Calculated properties

## ZnO2 (space group Pa-3), P substituting for O, 1 in 32
r²SCAN+D4 results
net spin moment of the cell: 1 μB
largest spin moment on one atom: 0.112 μB

## trigonal Al3N6Sc2Y (space group P-3m1), neutral Sc vacancy defect (v_Sc), periodic cell with 48 atoms
optB88-vdW results
remark: doubtful: the moment doesn't fit the electron count, so bands are partly filled on this k-mesh
net spin moment of the cell: 1.576 μB
largest spin moment on one atom: 0.238 μB

## Na2CdGeO4 (space group I-4), neutral Ge vacancy, 40-atom cell
MS1 results
net spin moment of the cell: 4 μB
largest spin moment on one atom: 0.829 μB

## tetragonal Se4SnZr (space group I-4), substitutional Sb impurity at the Sn site (Sb_Sn), substitution level 1/5
r²SCAN+D3(BJ)-ATM results
net spin moment of the cell: 0.993 μB
largest spin moment on one atom: 0.099 μB

## orthorhombic MgSiN2 (space group Pna21), Rh substituting for Mg, 1 in 8
DFT-LDA results
net spin moment of the cell: 1 μB
largest spin moment on one atom: 0.594 μB

## trigonal CuF6Rh (space group P-31c), substitutional O impurity at the F site (O_F), 8.33% O substitution
TASK results
net spin moment of the cell: 5 μB
largest spin moment on one atom: 0.900 μB

## triclinic MgO10V4 (space group P-1), substitutional Mo impurity at the vanadium site (Mo_V) (4-fold site), substitution level 1/8
DFT (r2SCAN) results
net spin moment of the cell: 5 μB
largest spin moment on one atom: 1.186 μB

## trigonal MgO (space group P3m1), substitutional N impurity at the O site (N_O) (site 4 of 6), substitution level 1/24
mBEEF results
net spin moment of the cell: 1 μB
largest spin moment on one atom: 0.554 μB

## rhombohedral AuClRb2 (space group R-3m), substitutional S impurity at the Cl site (S_Cl), substitution level 1/7
DFT (r2SCAN) results
net spin moment of the cell: 1 μB

## α-O3W (space group P4/nmm), substitutional Si impurity at the W site (Si_W), substitution level 1/8
SCAN+rVV10 results
net spin moment of the cell: 1.98 μB
largest spin moment on one atom: 1.014 μB

## Cs2NbSBr5 (space group I4mm), Bi substituting for S, 1 in 4
r²SCAN+D3(BJ) results
net spin moment of the cell: 1 μB
largest spin moment on one atom: 0.486 μB

## bixbyite In2O3, substitutional Be impurity at the In site (Be_In) (site 2 of 2), substitution level 1/16
DFT (PBEsol) results
net spin moment of the cell: 1 μB
largest spin moment on one atom: 0.219 μB